First-principles data

compound, case, functional, remark, result
amorphous InGaZnO4 of low density (5.53 g/cm³), "O atom (bonded to 1 In and 3 Zn; 3.90 Å from the defect) at an O vacancy (charge 0; the missing O was bonded to 1 Ga and 3 Zn; nearest metals Zn at 1.7 Å, Ga at 1.8 Å, Zn at 2.2 Å, Zn at 3.3 Å and Zn at 3.5 Å)", HSE06 on r²SCAN geometries, "such values missed their lab check; a learned potential made the glass; the sign means little, as η is near 1", quadrupole coupling C_Q of ¹⁷O -3.65 MHz
amorphous 3:1:2 indium-gallium-zinc oxide, "O atom (neighbours Zn at 1.89 Å (which has 5 O), Ga at 2.01 Å (5 O), In at 2.13 Å (5 O), Ga at 2.13 Å (5 O); 3.83 Å from the defect) at an O vacancy holding two H (charge 0; as two H on metals; the missing O was bonded to 2 In and 1 Ga; nearest metals In at 1.8 Å, Ga at 2.1 Å, In at 2.4 Å, Ga at 3.1 Å and Zn at 3.4 Å)", LAK on r²SCAN geometries, such values missed their lab check; a learned potential made the glass; includes a lasting rearrangement of the glass, quadrupole coupling C_Q of ¹⁷O 2.44 MHz; field-gradient asymmetry η 0.46
amorphous 5:1:3 indium-gallium-zinc oxide, "O atom (bonded to 2 In and 2 Zn; 2.51 Å from the defect) at interstitial H (charge +1; as a hydroxyl; nearest metals Ga at 2.4 Å, Zn at 2.5 Å, Zn at 2.6 Å, Zn at 3.1 Å and Ga at 3.2 Å)", LAK on r²SCAN geometries, "such values missed their lab check; a learned potential made the glass; includes a lasting rearrangement of the glass; the sign means little, as η is near 1", quadrupole coupling C_Q of ¹⁷O -1.24 MHz
amorphous 4:2:3 indium-gallium-zinc oxide, "O atom (bonded to 2 In and 1 Zn at 1.89 to 2.07 Å), pristine structure from quench run 3", r²SCAN with semicore states, such values missed their lab check; a learned potential made the glass, quadrupole coupling C_Q of ¹⁷O 5.29 MHz
amorphous 1:1:2 indium-gallium-zinc oxide, "O atom (bonded to 1 Ga and 2 Zn at 1.80 to 1.97 Å), pristine structure from quench run 1", LAK on r²SCAN geometries, such values missed their lab check; a learned potential made the glass, quadrupole coupling C_Q of ¹⁷O 3.15 MHz
amorphous 1:3:6 indium-gallium-zinc oxide, "O atom (bonded to 3 Ga and 1 Zn at 1.84 to 2.34 Å), pristine structure from quench run 1", HSE06 on r²SCAN geometries, "such values missed their lab check; a learned potential made the glass; the sign means little, as η is near 1", quadrupole coupling C_Q of ¹⁷O 2.43 MHz
amorphous 2:2:1 indium-gallium-zinc oxide, "O atom (bonded to 1 In and 2 Ga; 3.63 Å from the defect) at interstitial H (charge -1; as H on metal; nearest metals Ga at 1.8 Å, Zn at 1.9 Å, In at 2.0 Å, Ga at 3.3 Å and Zn at 3.7 Å)", LAK on r²SCAN geometries, such values missed their lab check; a learned potential made the glass; usually not the lowest form at this charge, quadrupole coupling C_Q of ¹⁷O 3.61 MHz
amorphous 2:1:1 indium-gallium-zinc oxide, "O atom (bonded to 2 In, 1 Ga and 1 Zn; to 3 In and 1 Ga without the defect; 2.82 Å from the defect) at an O vacancy holding one H (charge +1; as H on metal; the missing O was bonded to 1 In, 1 Ga and 1 Zn; nearest metals Zn at 1.7 Å, In at 2.1 Å, Ga at 2.5 Å, Ga at 3.0 Å and Zn at 3.6 Å)", HSE06 on r²SCAN geometries, such values missed their lab check; a learned potential made the glass; includes a lasting rearrangement of the glass, quadrupole coupling C_Q of ¹⁷O -2.31 MHz
amorphous In-Ga-Zn oxide (In:Ga:Zn = 4:1:1), "O atom (bonded to 2 In and 2 Ga; 3.85 Å from the defect) at an O vacancy (charge +2; the missing O was bonded to 4 In; nearest metals In at 2.3 Å, In at 2.3 Å, In at 2.5 Å, In at 2.6 Å and Ga at 3.7 Å)", r²SCAN, "such values missed their lab check; a learned potential made the glass; the sign means little, as η is near 1", quadrupole coupling C_Q of ¹⁷O -2.57 MHz; field-gradient asymmetry η 0.90
amorphous 1:3:2 indium-gallium-zinc oxide, "O atom (bonded to 2 Ga and 1 Zn at 1.82 to 2.00 Å) (the lower in coupling of 2 such), pristine structure from quench run 7", r²SCAN with semicore states, such values missed their lab check; a learned potential made the glass, quadrupole coupling C_Q of ¹⁷O 5.44 MHz
amorphous In-Ga-Zn oxide (In:Ga:Zn = 2:1:2), "O atom (bonded to 1 Ga and 3 Zn; 3.45 Å from the defect) at interstitial H (charge -1; as a hydroxyl; nearest metals Ga at 2.4 Å, Zn at 2.4 Å, Zn at 2.6 Å, Zn at 2.7 Å and Zn at 2.9 Å)", r²SCAN, "such values missed their lab check; a learned potential made the glass; metals trap two of the electrons, and in HSE06 such forms are almost never as stable as charge +1; includes a lasting rearrangement of the glass", quadrupole coupling C_Q of ¹⁷O -2.95 MHz; field-gradient asymmetry η 0.23
amorphous 10:1:1 indium-gallium-zinc oxide, "O atom (bonded to 4 In; to 3 In without the defect; 2.67 Å from the defect) at an O vacancy holding two H (charge 0; as two H on metals; the missing O was bonded to 4 In; nearest metals In at 2.1 Å, In at 2.2 Å, In at 2.3 Å, In at 2.3 Å and In at 3.4 Å)", LAK on r²SCAN geometries, such values missed their lab check; a learned potential made the glass, quadrupole coupling C_Q of ¹⁷O 2.45 MHz